Simulation summary

Within PBEsol, Ti₇C (space group R3m, no. 160) is found to have a phonon-limited resistivity at 300 K along the best direction of 50.92 μΩ cm, a ratio of the highest to the lowest resistivity by direction of 5.12, a phonon-limited resistivity at 77 K by Ziman's formula of 11.29 μΩ cm, a rise of the phonon-limited resistivity with temperature at 300 K of 0.36 % per K, a Drude lifetime of the electrons at 300 K of 7.6 fs and a plasma energy in PBEsol of 3.03 eV.
CsNi₂Sb₂ (space group C2/m, no. 12) was studied in r2SCAN, where its phonon-limited resistivity at 300 K along the best direction equals 39.66 μΩ cm, its ratio of the highest to the lowest resistivity by direction equals 11.01, its phonon-limited resistivity at 77 K by Ziman's formula in r2SCAN equals 13.57 μΩ cm, its rise of the phonon-limited resistivity with temperature at 300 K in r2SCAN equals 0.34 % per K, its Drude lifetime of the electrons at 300 K in r2SCAN equals 9.1 fs and its plasma energy in r2SCAN equals 2.97 eV.